Calculated properties

r²SCAN run on monoclinic Ta₃SbN₄O₄ (Cm) finished: direction-averaged hole mass mh (harmonic mean) = 1.157 m_0
PBE run on monoclinic ordered ZnS₀.₆Te₀.₄ (C2) finished: direction-averaged hole mass mh (harmonic mean) = 0.343 m_0
PBE+D3(BJ) run on hexagonal Hg₃AsSe₃SI (P6₃mc) (remark: doubtful) finished: direction-averaged hole mass mh (harmonic mean) = 1.262 m_0
rev-vdW-DF2 run on SnPtS2Se2 (P2/m), sheet, 2 layers (remark: doubtful) finished: direction-averaged hole mass mh (harmonic mean) = 0.743 m_0
PBE run on monoclinic InAl₂Ga₃N₆ (Pm) (remark: doubtful) finished: direction-averaged hole mass mh (harmonic mean) = 0.482 m_0
rev-vdW-DF2 run on monoclinic Hf₂SnS₆ (C2/m) finished: direction-averaged hole mass mh (harmonic mean) = 0.653 m_0
PBE run on BaSr3F4Cl4 (I4mm) finished: direction-averaged hole mass mh (harmonic mean) = 2.108 m_0, Hill shear modulus = 20.29 GPa, E_VRH = 52.85 GPa, frequency of the highest optical mode at Γ in the computed cell = 310.3 cm⁻¹, excess enthalpy over a mechanical mixture of P4/nmm BaFCl and P4/nmm SrFCl = 10.38 meV per atom, νH = 0.302
PBE run on rhombohedral RbKSn₈P₆O₂₄ (R3) finished: direction-averaged hole mass mh (harmonic mean) = 2.188 m_0, excess enthalpy over a mechanical mixture of R3c KSn₄P₃O₁₂ and R3c RbSn₄P₃O₁₂ = 0.755 meV per atom